Rb3Y3NpO8 [R-3m] was studied in r²SCAN, where its hole effective mass in the ab plane equals 20 m_0 and its hole effective mass along the c axis equals 35 m_0.
Within r2SCAN+rVV10, PbHg2Cl6 [P-1, No. 2] is found to have an effective mass of holes at 18° to the ac-plane normal of 1.2 m_0, a hole effective mass at 9 degrees from the crystallographic c direction of 2.0 m_0 and a hole effective mass at 11° from the a* axis of 6.1 m_0.
Within r2SCAN+rVV10, Sr2OTe [Cmcm] is found to have a hole mass along the a-axis of 0.19 m_0, a hole effective mass along the c axis of 1.6 m_0 and a mh* (∥ b) of 2.0 m_0.
Within r²SCAN, Ca3(SO4)3·2H2O [C2, No. 5] is found to have a hole effective mass at 12 degrees from the crystallographic c direction of 7.8 m_0, a hole effective mass at 12° from the a* axis of 18 m_0 and a mh* (∥ b) of 22 m_0.
AgV2F12 [P-1] was studied in r2SCAN+rVV10, where its mh* at 10° from [110] equals 23 m_0.
Cs2Te2O5 [Pbca, No. 61] was studied in r²SCAN, where its mh* (∥ b) equals 0.81 m_0, its hole effective mass along the c axis equals 0.86 m_0 and its hole mass along the a-axis equals 3.2 m_0.
C5H22B11NSn [P-1, No. 2] was studied in r2SCAN+rVV10, where its hole effective mass mh* at 24° from [100] equals 15 m_0, its mh* at 11° from [11−1] equals 29 m_0 and its mh* at 20° from [1−1−1] equals 38 m_0.
TlSrPO4 [P2_1/m, No. 11] was studied in r2SCAN+rVV10, where its mh* (∥ b) equals 4.3 m_0, its mh* at 18° from [101] equals 9.7 m_0 and its mh* at 7° from [10−1] equals 18 m_0.
Within r²SCAN, Ca9CdO10 [C2/m] is found to have a mh* at 3° from [10−1] of 2.4 m_0, a mh* at 3° from [101] of 3.5 m_0 and a mh* (∥ b) of 7.1 m_0.
Ba3Y2Cu2PtO10 [C2/m, No. 12] was studied in r²SCAN, where its hole effective mass mh* at 12° from [100] equals 4.7 m_0, its mh* (∥ b) equals 5.2 m_0 and its hole mass 12° off the ab-plane normal equals 25 m_0.
Within r2SCAN+U, Cr(PO4)F [P-1] is found to have a hole effective mass at 11° from the b axis of 2.1 m_0, a mh* at 7° from [10−1] of 8.8 m_0 and a hole effective mass at 21° from the a* axis of 14 m_0.
K5AsS4F2 [Amm2, No. 38] was studied in r2SCAN+rVV10, where its mh* (∥ b) equals 1.8 m_0 and its hole effective mass along the c axis equals 5.7 m_0.